Simulation summary

Zr6N5 (space group C2/m)
functional: DFT-r2SCAN
temperature coefficient of resistivity at 300 K: 0.44 % per K
77 K resistivity: 3.6 μΩ cm
electrical resistivity ρ at 300 K of a 8 nm wire oriented along the most favourable of the three axes: 54 μΩ cm
electronic mean free path λ at T = 300 K weighted by contribution to the current: 4.2 nm
Drude lifetime τD at T = 300 K: 7.9 fs
electron thermal conductivity ke at 300 K (WF law): 17 W/m-K

As2 Rh2 Sr1 (space group #14)
functional: DFT-PBEsol
temperature coefficient of resistivity at 300 K: 0.35 % per K
77 K resistivity: 12 μΩ cm
electrical resistivity ρ at 300 K of a 8 nm wire oriented along the most favourable of the three axes: 58 μΩ cm
electronic mean free path λ at T = 300 K weighted by contribution to the current: 5.2 nm
Drude lifetime τD at T = 300 K: 12 fs
electron thermal conductivity ke at 300 K (WF law): 11 W/m-K

Ga2 Lu1 (space group #74)
functional: DFT-r2SCAN
temperature coefficient of resistivity at 300 K: 0.35 % per K
77 K resistivity: 4.5 μΩ cm
electrical resistivity ρ at 300 K of a 8 nm wire oriented along the most favourable of the three axes: 27 μΩ cm
electronic mean free path λ at T = 300 K weighted by contribution to the current: 6.2 nm
Drude lifetime τD at T = 300 K: 9.0 fs
electron thermal conductivity ke at 300 K (WF law): 29 W/m-K

PrPtSn (space group Pnma)
functional: DFT-r2SCAN
temperature coefficient of resistivity at 300 K: 0.34 % per K
77 K resistivity: 11 μΩ cm
electrical resistivity ρ at 300 K of a 8 nm wire oriented along the most favourable of the three axes: 46 μΩ cm
electronic mean free path λ at T = 300 K weighted by contribution to the current: 4.5 nm
Drude lifetime τD at T = 300 K: 7.9 fs
electron thermal conductivity ke at 300 K (WF law): 14 W/m-K

Cu1 O1 Zr3 (space group #63)
functional: DFT-r2SCAN
temperature coefficient of resistivity at 300 K: 0.36 % per K
77 K resistivity: 16 μΩ cm
electrical resistivity ρ at 300 K of a 8 nm wire oriented along the most favourable of the three axes: 59 μΩ cm
electronic mean free path λ at T = 300 K weighted by contribution to the current: 2.3 nm
Drude lifetime τD at T = 300 K: 5.7 fs
electron thermal conductivity ke at 300 K (WF law): 8.0 W/m-K

Ni2 Si2 Zr1 (space group #139)
functional: DFT-r2SCAN
temperature coefficient of resistivity at 300 K: 0.38 % per K
77 K resistivity: 1.6 μΩ cm
electrical resistivity ρ at 300 K of a 8 nm wire oriented along the most favourable of the three axes: 17 μΩ cm
electronic mean free path λ at T = 300 K weighted by contribution to the current: 8.6 nm
Drude lifetime τD at T = 300 K: 14 fs
electron thermal conductivity ke at 300 K (WF law): 59 W/m-K

barium monosilicide (space group #63)
functional: DFT-r2SCAN
temperature coefficient of resistivity at 300 K: 0.36 % per K
77 K resistivity: 11 μΩ cm
electronic mean free path λ at T = 300 K weighted by contribution to the current: 11 nm
Drude lifetime τD at T = 300 K: 24 fs
electron thermal conductivity ke at 300 K (WF law): 11 W/m-K
free-carrier plasma frequency: 1.7 eV

B1 C1 Ni1 Zr1 (space group #129)
functional: DFT-r2SCAN
temperature coefficient of resistivity at 300 K: 0.45 % per K
77 K resistivity: 2.2 μΩ cm
electrical resistivity ρ at 300 K of a 8 nm wire oriented along the most favourable of the three axes: 29 μΩ cm
electronic mean free path λ at T = 300 K weighted by contribution to the current: 4.4 nm
Drude lifetime τD at T = 300 K: 8.1 fs
electron thermal conductivity ke at 300 K (WF law): 27 W/m-K

Hf1 Mo1 P1 (space group #189)
functional: PBEsol+SOC
temperature coefficient of resistivity at 300 K: 0.39 % per K
77 K resistivity: 6.1 μΩ cm
electrical resistivity ρ at 300 K of a 8 nm wire oriented along the most favourable of the three axes: 43 μΩ cm
electronic mean free path λ at T = 300 K weighted by contribution to the current: 6.1 nm
Drude lifetime τD at T = 300 K: 17 fs
electron thermal conductivity ke at 300 K (WF law): 15 W/m-K

Ba3 Ga1 Ge3 (space group #44)
functional: DFT-r2SCAN
temperature coefficient of resistivity at 300 K: 0.34 % per K
77 K resistivity: 28 μΩ cm
electrical resistivity ρ at 300 K of a 8 nm wire oriented along the most favourable of the three axes: 64 μΩ cm
electronic mean free path λ at T = 300 K weighted by contribution to the current: 3.1 nm
Drude lifetime τD at T = 300 K: 6.0 fs
electron thermal conductivity ke at 300 K (WF law): 5.8 W/m-K

O1 Si3 Ti5 (space group #193)
functional: DFT-r2SCAN
temperature coefficient of resistivity at 300 K: 0.41 % per K
77 K resistivity: 4.3 μΩ cm
electrical resistivity ρ at 300 K of a 8 nm wire oriented along the most favourable of the three axes: 35 μΩ cm
electronic mean free path λ at T = 300 K weighted by contribution to the current: 4.9 nm
Drude lifetime τD at T = 300 K: 14 fs
electron thermal conductivity ke at 300 K (WF law): 15 W/m-K

In1 Rh1 Ru1 Sc1 (space group #47)
functional: DFT-r2SCAN
temperature coefficient of resistivity at 300 K: 0.36 % per K
77 K resistivity: 1.4 μΩ cm
electrical resistivity ρ at 300 K of a 8 nm wire oriented along the most favourable of the three axes: 18 μΩ cm
electronic mean free path λ at T = 300 K weighted by contribution to the current: 17 nm
Drude lifetime τD at T = 300 K: 26 fs
electron thermal conductivity ke at 300 K (WF law): 86 W/m-K